Q: What does DFT-PBEsol give for a neutral V_{Br} center in FrMnBr3 [#194] (simulation box of 30 atoms) (remark: not the ground state)?
A: The total spin magnetic moment of the cell is 29 μ_B and the highest spin magnetic moment among all atomic sites is 4.346 μ_B.

Task: estimate the DFT-r2SCAN result for a neutral As_{Al} center (site 1 of 2) in ordered Ga0.75Al0.25P0.375As0.625 [#6] (32-atom supercell, elemental reference states).
Answer: defect formation energy 2.93 eV